DFT results

compound, case, theory, remark, result
Ti at the bcc Mo Σ13 (431)[-111] symmetric tilt boundary, one solute per 1.01 nm² of boundary area, PBEsol, only its sign in r2SCAN was checked against measurements, Rice-Wang change in the work of separation per solute atom (negative if embrittling) (solute at its most stable site on either fracture surface) -0.12 eV
clean InAs(001) with the β2(2×4) reconstruction, "reaction AsH3(g) → AsH2* + H* (dissociative adsorption) at the two atoms of one dimer (bare As and bare As), topmost dimer, cell area 2.96 nm²", rev-vdW-DF2//r²SCAN+rVV10, r2SCAN+rVV10 missed its lab check on barriers; the saddle may be that of another motion, activation barrier (from an intermediate) 1.23 eV; transition-state energy (relative to the separated reactants) 0.69 eV; reverse barrier (from an intermediate) 1.32 eV
dissociative ionization of gaseous AsOCl into AsCl + O⁺ + 2 e⁻ by electron impact, -, PBE0-D3(BJ)//ωB97X-D3(BJ), not checked against measurements, thermochemical threshold energy at 0 K 18.81 eV
amorphous indium gallium zinc oxide with an atomic ratio of In:Ga:Zn = 1:3:6, "O atom (bonded to 1 In, 1 Ga and 2 Zn; 3.99 Å from the defect) at interstitial H (charge -1; as a hydroxyl; nearest metals Zn at 2.5 Å, Ga at 2.5 Å, In at 2.6 Å, Zn at 2.6 Å and Zn at 2.9 Å)", HSE06 on r²SCAN geometries, "such values missed their lab check; a learned potential made the glass; metals trap two of the electrons, and in HSE06 such forms are almost never as stable as charge +1; includes a lasting rearrangement of the glass", quadrupole coupling C_Q of ¹⁷O -2.73 MHz
Pca2₁ HfO2 with 12.5% Ti on the cation sites, "no applied stress, one quasirandom Hf28Ti4O64 supercell, single-domain homogeneous reversal, Pbcm-mediated, O crossing from one side of the cation planes to the other", r2SCAN, not checked against measurements, "switching barrier 147.5 meV per formula unit; energy of the reversed state relative to the start, with the dopants left in place -0.1 meV per formula unit; spontaneous polarization (half the charge switched along c) 72.4 μC/cm²"
[Cu(OH)(H2O)5]⁺(aq), "doublet state, octahedral geometry", B3LYP-D4/C-PCM with 12 explicit outer waters, -, mean bond length from Cu to hydroxide 1.937 Å; mean bond length from Cu to water 2.235 Å; mean number of hydrogen bonds donated to the outer waters 11; mean number of hydrogen bonds accepted from the outer waters 5
amorphous Si3N4 with 4.3 × 10¹⁴ F/cm² and 4.3 × 10¹⁴ NH/cm², "etch step (*N)3SiF + CHF3(g) → (*N)2SiF2 + *N(CHF2) (CHF3 breaking the Si-N back bond), at the silicon atom that originally has one 1.58 Å Si-F bond and 1.73, 1.77 and 1.80 Å Si-N bonds, losing the 1.73 Å bond, 1.16 nm² per cell", r²SCAN+rVV10, "one patch of a glass that a learned potential made; one site of one small amorphous model; the surface is metastable, as it has a lower form", Hirshfeld charge of the reacting Si atom (at the transition state) 0.48 e; Hirshfeld charge of the reacting C atom (at the transition state) 0.34 e; Hirshfeld charge of the reacting F atom (at the transition state) -0.20 e
"dissociative electron ionisation of an isolated CF2CFCF2 molecule into C2F3⁺, neutral CF2 and 2 outgoing electrons", parent molecule: pentafluoroallyl radical, r²SCAN-D4//ωB97X-D3(BJ), not checked against measurements; a ground state's spin is unsure, thermochemical threshold energy at 0 K 13.24 eV
"ring species cyclo[CCCH2CHCHCHCHCH] adsorbed on Si-terminated IrSi(011), axes ordered b < a < c", -, optB88-vdW//rev-vdW-DF2, the same calculation in rev-vdW-DF2 missed its lab check, formation energy (against CH4(g) and H2(g)) 8.76 eV
reaction in water of the OH⁻ anion with the silicon nitride model compound Si(OH)3-NHSiH3 to break the Si–N bond, "3 added explicit waters, c(etchant) = 1 mol/L, along the associative path", PBE0-D3(BJ)/SMD//B3LYP-D4, this method missed its lab check, Gibbs energy of the product complex relative to the separated reactants (25 °C) -37.0 kJ/mol
neutral He atom interacting with a neutral As atom in vacuum, "lowest potential curve found, separated-atom asymptote set to zero", scalar-relativistic LDA, not checked against measurements, interaction energy (0.3 Å apart) 553.0 eV; interaction energy (0.35 Å apart) 383.4 eV; interaction energy (0.4 Å apart) 277.7 eV; interaction energy (0.45 Å apart) 207.5 eV; interaction energy (0.5 Å apart) 157.9 eV; interaction energy (0.6 Å apart) 93.16 eV
a-InGaZnO4 at a low density of 5.53 g/cm³, "O atom (neighbours Ga at 1.98 Å (which has 5 O), Zn at 2.03 Å (4 O), Zn at 2.07 Å (4 O), In at 2.17 Å (6 O); 2.48 Å from the defect) at interstitial H (charge 0; as H on metal; nearest metals Zn at 1.7 Å, Zn at 1.7 Å, Ga at 3.0 Å, Zn at 3.3 Å and In at 3.4 Å)", HSE06 on r²SCAN geometries, a learned potential made the glass; the structure isn't a minimum in HSE06; this form is never the stable one in HSE06, net s spin on the atom (in its PAW sphere) 0.005 electrons; net p spin on the atom (in its PAW sphere) 0.097 electrons
neutral Li atom interacting with a neutral Hg atom in vacuum, most stable electronic state found within the spin-unrestricted approach, scalar-relativistic ωB97M-V, unlike r2SCAN's, net number of unpaired spins (0.3 Å apart) 1
gas-phase dissociation SiMe(OEt)3 → Si(OEt)3 + CH3, -, PBE0-D3(BJ)//ωB97X-D3(BJ), not checked against measurements, bond dissociation energy at 0 K 3.99 eV
Fe-doped polar orthorhombic ZrO2 (Pca2₁) with Fe on 18.8% of cation sites and charge-compensating vacancies on 4.69% of O sites, "cell and ions relaxed to zero stress, single Zr26Fe6O61 SQS cell", HSE06 on r²SCAN+rVV10 geometries, not checked against measurements, computed band gap (counting any defect levels) 3.35 eV
amorphous indium gallium zinc oxide with an atomic ratio of In:Ga:Zn = 3:1:2, "Zn atom (neighbours O at 1.90, 1.93, 1.98 and 2.00 Å; nearest metal In at 2.74 Å; 3.99 Å from the defect) at interstitial H (charge +1; as a hydroxyl; nearest metals In at 2.6 Å, In at 2.6 Å, In at 2.7 Å, Ga at 2.8 Å and Ga at 2.9 Å)", r2SCAN, "not checked against measurements; a learned potential made the glass; without the cell's charged background, about 0.2 eV higher per unit of positive charge; with the core hole its sign may differ", initial-state Zn 1s binding-energy shift (relative to its element's mean in the defect-free film) -0.40 eV; initial-state Zn 1s binding-energy shift (relative to the same atom without the defect) 0.30 eV